Q: What does LAK with a full core hole on r2SCAN geometries give for the mean spectrum of 64 random O atoms in amorphous indium gallium zinc oxide with an atomic ratio of In:Ga:Zn = 1:4:1 (defects: none, broadening: 1 eV, energy calibration: ZnO peak (expt.)) (remark: such values missed their lab check; a learned potential made the glass)?
A: The onset of the O K-edge absorption (where the cross-section reaches 0.25 Mb) is 532.36 eV, the centroid of the O K-edge absorption (over 528 to 548 eV) is 538.69 eV and the peak energy of the O K-edge absorption (the only peak) is 534.9 eV.

Q: What does HSE06 ΔSCF on HSE06+D3(BJ) geometries give for a Mo atom (bonded to 5 S at 2.36 to 2.40 Å and 1 Cl at 2.81 Å; bonded to the added Cl; 3.0 Å into the monolayer MoS2 from the other interface) at Cl on S's site with added H (charge 0; spin moment 2 μB; 0.5 Å into the monolayer MoS2 from the interface) in a stack of a-HfO2-coated MoS2 monolayer (remark: atoms' shifts narrowly missed their lab check; one small model of the interface; the mean of any spin-split line)?
A: The core-level Mo 3d binding-energy shift (relative to the mean line inside the monolayer MoS2 without the defect) is -0.79 eV.

Q: What does binary-encounter-Bethe (BEB) theory on G0W0 levels//ωB97X-D3(BJ) give for gaseous HfCpH (name: (cyclopentadienyl)hydridohafnium) (remark: not checked against measurements; a ground state's spin is unsure; spin-contaminated; a structure keeps a stray imaginary mode)?
A: The electron-impact ionization rate coefficient (Maxwellian electrons, kT = 2 eV) is 2.4e-15 m³/s, the electron-impact ionization rate coefficient (Maxwellian electrons, kT = 3 eV) is 1.1e-14 m³/s, the electron-impact ionization rate coefficient (Maxwellian electrons, kT = 5 eV) is 4.5e-14 m³/s and the electron-impact ionization rate coefficient (Maxwellian electrons, kT = 10 eV) is 1.7e-13 m³/s.

Q: What does DD-r2SCAN give for the B self-interstitial (B_i) in zinc-blende boron nitride (net magnetization 0 μB (q = +3), 1 μB (q = +2)) (remark: one charge is never the lowest (negative U))?
A: The mass-weighted displacement ΔQ between the charge states (+3/+2) is 2.39 amu^½ Å and the largest displacement of an atom between the charge states (+3/+2) is 0.66 Å.

Q: What does RPBE//r2SCAN+rVV10 give for the reaction H2O(g) + C2H5* → OH* + C2H6(g) (exchange with a surface group; the molecule's H atom bonds to the surface group's C atom, and the rest of the molecule stays on the surface) at a surface In atom on InN(0001) surface with spectator H adatoms away from the reaction site (H-covered to 0.75 monolayer, next to an H-covered In, 1.30 nm² periodic surface cell) (remark: not checked against measurements)?
A: The adsorption energy before reaction (negative if bound) is -0.56 eV, the reaction energy (from the separated reactants to the separated products) is -1.01 eV, the reaction energy (from the separated reactants to the adsorbed products, before desorption) is -0.79 eV and the desorption energy of the gaseous product is -0.22 eV.

Q: What does harmonic transition-state theory on rev-vdW-DF2 give for the reaction TiCp2* + H* → Ti(Cp)* + CpH* on Si-terminated TiSi(210) (axes b < c < a) (remark: this method missed its lab check on barriers; the surface itself rearranges; the path may rise further; a lower minimum lies just before the saddle; only an estimate, as no saddle converged)?
A: The log10 of the forward rate constant in s⁻¹ (200 °C, per site at unit coverages) is -3.4, the log10 of the forward rate constant in s⁻¹ (300 °C, per site at unit coverages) is -0.5 and the log10 of the forward rate constant in s⁻¹ (400 °C, per site at unit coverages) is 1.5.

Task: estimate the ωB97M-V//r2SCAN+rVV10 result for the reaction O-V(NEtMe)3* → O-VH(NEtMe)2* + MeN=CHMe (β-hydride elimination; following O-H* + V(NEtMe)4 → O-V(NEtMe)3* + HNEtMe; the grafted V is bonded to one O of the surface) on hydroxylated α-cristobalite SiO2(101) with 4.9 single silanols per nm² (1.63 nm² surface cell) (remark: not checked against measurements).
Answer: reaction energy (to the separated products) 2.14 eV, reaction energy (to the adsorbed products, before desorption) 1.36 eV and desorption energy of the gaseous product 0.78 eV

Task: estimate the DFT (r2SCAN) result for Cu on Zn's site next to interstitial Li in wurtzite ZnO (space group P63mc) (charge 0, Cs symmetry, local vibrational mode: the 6th highest of 7, mostly of atoms other than the defect's Li, in a phonon gap) (remark: its lab check passed, but had no case like this).
Answer: harmonic wavenumber 331 cm-1 and harmonic wavenumber (⁶Li in place of ⁷Li at the defect's Li) 332 cm-1

Q: What does HISS + transition-state theory with a kT/h prefactor give for an O vacancy near the SiO2/Si0.75Ge0.25(001) interface, with Si0.75Ge0.25 strained to Si (5.7 Å into the amorphous SiO2 from interface 1, total charge +1, reaction: Si-H-Si → Si-Si + H on a nearby anion) (remark: one path at one site in one model; the products have a lower arrangement; not checked against measurements)?
A: The log10 of the zero-point-corrected reverse rate per second (at 125 °C) is -5.3 and the log10 of the zero-point-corrected reverse rate per second (at 400 °C) is 2.4.

Task: estimate the PBEsol on HSE06 geometries result for the Ti-Y pair (Ti_Zr–Y_Zr) in m-zirconium oxide (charge 0, spin 1/2, about C1 symmetry, nucleus: O with 3 Zr at 2.06 to 2.15 Å, 2.7 Å from the atom with the most spin) (remark: a lower, rearranged state exists).
Answer: isotropic ¹⁷O hyperfine coupling a -3.00 MHz, axial ¹⁷O hyperfine coupling b (A∥ = a + 2b) -7.08 MHz, quadrupole coupling eQVzz/h of ¹⁷O 0.57 MHz and net spin on the atom (in its Voronoi cell) 0.043 electrons

Task: estimate the r2SCAN ΔSCF on r2SCAN+rVV10 geometries result for an O atom (bonded to H and C; accepting an H bond from N, donating an H bond to O) of intact adsorbed hexafluoroacetylacetone (enol) on fully NH-covered TiN(111), with NH on the N sites that continue the bulk lattice (adsorbed at a surface density of 1.08 × 10¹⁴ per cm²) (remark: not checked against measurements; an idealized termination; a bond of the surface opens).
Answer: core-level O 1s binding-energy shift (relative to O bonded to H and C in gaseous Hhfac, after adding the adsorbate-free surface's work function) -4.43 eV, initial-state part of the O 1s shift (relative to O bonded to H and C in gaseous Hhfac, after adding the adsorbate-free surface's work function) -2.85 eV and final-state (screening) part of the O 1s shift (relative to O bonded to H and C in gaseous Hhfac, after adding the adsorbate-free surface's work function) -1.58 eV

Q: What does RPBE//rev-vdW-DF2 give for the reaction Rh(Cp)* + O* → Rh(cyclo[CCHCHCHCH])* + OH* on Rh(100)?
A: The activation barrier from the separately adsorbed reactants is 1.67 eV.

Q: What does rev-vdW-DF2//r2SCAN+rVV10 give for the reaction ZrI2* + 2 F* → ZrF2I2(g) at the added Zr atom (originally bonded to 6 F) on β-phase ZrF4(100) with a single added ZrF4 unit (1.54 nm² surface cell) (remark: not checked against measurements)?
A: The desorption energy of the etch product is 1.28 eV.

Q: What does DD-PBE0 on HSE06 geometries give for the Li-O pair (Li_Ga–O_N) in wurtzite gallium(III) nitride (charge 0, spin 1/2, about Cs symmetry, nucleus: Ga with 4 N at 1.94 to 1.95 Å, 4.38 Å from the atom with the most spin, mean of 2 alike)?
A: The quadrupole coupling eQVzz/h of ⁶⁹Ga is 1.63 MHz and the net spin on the atom (in its Voronoi cell) is 0.001 electrons.

Task: estimate the PBEsol on HSE06 geometries result for the O-Sc pair (O_C–Sc_Si) in 4H-carborundum (space group P63mc) (4H polytype, charge 0, spin 1/2, on the hexagonal site of C and the quasi-cubic site of Si, about C1 symmetry, nucleus: C with 4 Si at 1.86 to 1.89 Å, 1.86 Å from the atom with the most spin, the lower in isotropic coupling's size of 2 such).
Answer: isotropic ¹³C hyperfine coupling a 13.8 MHz, axial ¹³C hyperfine coupling b (A∥ = a + 2b) 5.08 MHz and net spin on the atom (in its Voronoi cell) 0.058 electrons

Q: What does harmonic transition-state theory on RPBE//rev-vdW-DF2 give for the dissociation of adsorbed CHCNH into adsorbed CHCN and H on the Co/Si-terminated CoSi2(110) surface?
A: The log10 of the forward rate constant in s⁻¹ (200 °C) is 3.3, the log10 of the forward rate constant in s⁻¹ (300 °C) is 5.0, the log10 of the forward rate constant in s⁻¹ (400 °C) is 6.2 and the log10 of the backward rate constant in s⁻¹ (300 °C, per site at unit coverages) is 5.1.